Formula  Space group  Functional  Calculated band gap [eV]  experiment
SnInNaBr4  P21/m  r²SCAN+rVV10  2.7  -
Pb2CdPtLi4  P-4m2  r²SCAN  0.0  -
PuCs4O5  I4  HSE  3.1  -
Li2Ba6Pb3P12O40  P-1  HSE  5.5  -
Cr2LuCsO8  P-3m1  HSE  4.0  -
In6Ir4La  I-42m  r²SCAN  0.0  -
GaNi3Sc2  P63/mmc  r²SCAN  0.0  -
K3ZnF6  P21/c  r²SCAN  0.0  -
CdLiF4  P-1  HSE  2.8  -
RbNaPbCl6  P312  HSE  3.0  -
BiNi4La2Sb3  P-4m2  r²SCAN  0.0  -
PdSrRaF6  Aea2  HSE  4.0  -
Rb2Ni2US4  C2/m  HSE  1.4  -
Tl2S (dithallium sulfide)  P31m  HSE  1.4  Tl2S (R-3): band gap = 1.0 eV (approximate)
W2N3  P63/mmc  HSE  0.0  -
Ta2CSe2  P-3m1  HSE  0.0  -
Rb2Ag2NpTe4  C2/m  HSE  0.7  -
ScLi2RbBr6  R-3  HSE  4.7  -
In4Bi3S10  P-1  HSE  1.6  -
IrGaO4  I41md  HSE  1.0  -
K4RbCs3Cl8  R-3m  HSE  6.3  -
FeCa2O4  I41/acd  HSE  0.0  -
Ga5PdIr4  P4/mmm  r²SCAN  0.0  -
Al4BaSe7  Pmn21  HSE  3.3  -